TaCoIr2 (space group P4/mmm) / DFT-r2SCAN / mean interband ε″ (800–2500 nm) 40